According to r2SCAN, KAsF6 (potassium hexafluoroarsenate(V)) (R-3, No. 148) (+3% uniaxial deformation along [0001], cell otherwise fixed) has a mean NN distance of 1.881 Å, a minimum first-shell distance around F of 1.741 Å and a maximum first-shell bond length around fluorine of 1.741 Å.